DFT results

Crystal; Symmetry; System; Functional; Lattice parameter a [Å]; Change in average atomic volume [%]
strontium ruthenium antimonide (SrRu4Sb12); Im-3; substitutional In on the Sb site, on 1 of 24 sublattice sites; r²SCAN; 9.378; 0.712